Computed values

Within r²SCAN+rVV10 with HSE06 band edges, P on Si's site in AgGaSiSe4 (I-4) is found to have a zero-phonon line (ZPL) for hole capture at q = 0 of 1.58 eV, a relaxation energy for hole capture in charge state 0 of 0.49 eV, an average vibrational quantum for hole capture by a center of charge 0 of 20 meV, a S (Huang–Rhys, lower bound) for h⁺ capture at q = 0 of 24.7, a crossing-point barrier for nonradiative multiphonon hole capture by the center in charge state 0 of 0.60 eV and a luminescence band maximum for radiative capture of a hole by the defect with charge 0 of 1.09 eV.
Interstitial hydrogen (H_{i}) in AgAs3Rb2Se6 (No. 14) was studied in r²SCAN+rVV10 with HSE06 band edges, where its (+1/−1) thermodynamic transition level above the valence band edge equals 0.99 eV and its (+1/−1) thermodynamic transition level below the conduction band edge equals 1.15 eV.